{"compound": "C_O defect near the interface between amorphous SiO2 and the amorphous InGaZnO4 beneath it", "system": "6.4 Å into the amorphous InGaZnO4 from interface 2", "method": "DFT-HSE06", "remark": "one site in one model; one charge is only metastable; includes a wider rearrangement of the stack; an unsure charge correction; this method missed its lab check", "Fermi level above the amorphous InGaZnO4 VBM at which charge states +4 and +3 have equal formation energy [eV]": 3.89}
{"compound": "a-Al2O3/a-InGaZnO4 interface with a nearby aluminum vacancy", "system": "1.8 Å into the amorphous Al2O3 from interface 1", "method": "DFT-r2SCAN", "remark": "one site in one model; one charge is only metastable; the glass itself may hold the carrier; includes a wider rearrangement of the stack; the same calculation in HSE06 missed its lab check", "Fermi level above the amorphous InGaZnO4 VBM at which charge states -2 and -3 have equal formation energy [eV]": -0.09}